Simulation summary

Within r2SCAN+D3(BJ), monoclinic Pd2Te2IBr3 (Pm, #6) is found to have an average nearest-neighbor distance around I (CN = 2) of 3.080 Å and an average nearest-neighbor distance around Br (CN = 2) of 2.759 Å. Within MACE-MPA-0 (machine-learned potential), orthorhombic NbTiCN (Pmm2, #25) is found to have a heat of formation of -0.7 eV/atom. rhombohedral Pt3Mg3Ge (R-3m, #166) (lattice fixed to that of Mg3Rh3Ge) was studied in mBEEF, where its mean density of states in a window of roughly ±0.2 eV centred on EF equals 0.371 states/eV per atom. Within r2SCAN+D3(BJ), triclinic HfS2BrCl (P1, #1) (remark: doubtful) is found to have an electron band mass of 2.64 m_0.